Simulation summary

gaseous As(SMe)3 (name: tris(methanethiolato)arsine) was studied in binary-encounter-Bethe (BEB) theory on Hartree-Fock orbitals with an ωB97M-V threshold (remark: not checked against measurements), where its total electron-impact ionization cross section at 10 eV equals 0.559 Å², its total electron-impact ionization cross section at 12 eV equals 2.08 Å², its total electron-impact ionization cross section at 15 eV equals 5.09 Å², its total electron-impact ionization cross section at 20 eV equals 10.5 Å², its total electron-impact ionization cross section at 30 eV equals 17.7 Å² and its total electron-impact ionization cross section at 50 eV equals 22.9 Å².
Within binary-encounter-Bethe (BEB) theory on G0W0 levels//ωB97X-D3(BJ), gaseous Pd(PF3)2 (name: bis(trifluorophosphine)palladium) (remark: not checked against measurements) is found to have a total electron-impact ionization cross section at 10 eV of 0.162 Å², a total electron-impact ionization cross section at 12 eV of 0.977 Å², a total electron-impact ionization cross section at 15 eV of 2.28 Å², a total electron-impact ionization cross section at 20 eV of 4.97 Å², a total electron-impact ionization cross section at 30 eV of 10.3 Å² and a total electron-impact ionization cross section at 50 eV of 15.7 Å².